Computed values

r2SCAN meta-GGA gives PdCu₂Au₂ (Cmc2₁, No. 36) a NN Cu–Au separation of 2.52 Å and a NN Pd–Cu separation of 2.65 Å.

HSE06 hybrid DFT gives HSCl₇ (P-1, No. 2) a calculated E_gap of 3.38 eV.

r2SCAN+rVV10 shifted to the HSE06 gap gives ordered MgTe₀.₅Se₀.₅ (I-42d, No. 122) a zero-frequency electronic refractive index of 2.20, a high-frequency dielectric constant of 4.85, a refractive index n (λ = 589 nm) of 2.32, an optical birefringence (λ → ∞) of 0.003, a refractive-index anisotropy at 589 nm of 0.002 and an Abbe number of 14.

r2SCAN meta-GGA predicts that Bi₄Au₃O₁₂ (Im-3, No. 204) has a DOS at the Fermi level (SOC included) of 0.15 per eV per atom.